DFT results

- MgCdTe2 in I-42d: r²SCAN formation energy per atom -0.81 eV/atom
- In9Ir2Ca in P6/mmm, hexagonal: r²SCAN formation energy per atom -0.29 eV/atom
- AgAsSe2 in P2_1/c, monoclinic: r²SCAN formation energy per atom -0.13 eV/atom; vs measured: AgAsSe2 (phase not stated): formation enthalpy = -54.4 kJ/mol (298 K, EMF)
- Mo3CsO9 in C2/m, monoclinic: r2SCAN+rVV10 formation energy per atom -2.20 eV/atom
- Lu2CdS4 in Fd-3m: r2SCAN+rVV10 formation energy per atom -1.92 eV/atom
- MoFeGa4 in F222: r²SCAN formation energy per atom -0.05 eV/atom
- cubic cesium tantalate: r2SCANh formation energy per atom -2.61 eV/atom
- ThNCl in P4/nmm: r²SCAN formation energy per atom -2.44 eV/atom
- CuAg2NaF6 in P2_1, monoclinic: r²SCAN formation energy per atom -1.81 eV/atom
- Na2CN2 in C2/m: r²SCAN formation energy per atom -0.58 eV/atom
- AuLiI3Br in Pc, monoclinic: r2SCAN+rVV10 formation energy per atom -0.56 eV/atom
- CrK4Se2Cl3 in P6_3/mmc, hexagonal: r2SCAN+rVV10 formation energy per atom -1.77 eV/atom
- Pt2GeSi in Pmn2_1, orthorhombic: r²SCAN formation energy per atom -0.58 eV/atom
- WAsOF7 in P-1, triclinic: r2SCAN+D4 formation energy per atom -2.58 eV/atom
- NiCsI3 in Pm-3m, cubic: r2SCAN+U formation energy per atom -0.81 eV/atom
- lithium scandate (LiScO2) in I4_1/amd, tetragonal: r²SCAN formation energy per atom -3.26 eV/atom
- SrRbSb in P4/nmm, tetragonal, no spin: r²SCAN formation energy per atom -0.96 eV/atom
- LiNbN2 in Fdd2: r2SCAN+rVV10 formation energy per atom -1.18 eV/atom
- Mo2CoKO8 in P-3m1, trigonal: r²SCAN formation energy per atom -1.97 eV/atom
- BrCl3O in P2_1, monoclinic: rev-vdW-DF2 formation energy per atom 0.01 eV/atom
- Li5Pt2H12 in R-3m: r²SCAN formation energy per atom -0.33 eV/atom
- Ba(OH)Cl·2H2O in P4/nmm, tetragonal: r²SCAN formation energy per atom -1.59 eV/atom; vs measured: BaCl2Ba(OH)2(H2O)4 (phase not stated): formation enthalpy = -3037.6 kJ/mol (298 K)
- CuMnTi in P4/nmm, tetragonal: r²SCAN formation energy per atom -0.08 eV/atom
- SnAlInCl6 in Pna2_1, orthorhombic: HSEsol formation energy per atom -1.29 eV/atom